| Compound | Symmetry | Case | Method | Hole mass (harmonic mean over directions) [m_e] |
|---|---|---|---|---|
| CsPbCl2Br | P4/mmm | -2% uniaxial strain along [100] | SCAN | 0.170 |
| Pb2In2O5 | Ima2 | - | DFT-PBE | 1.326 |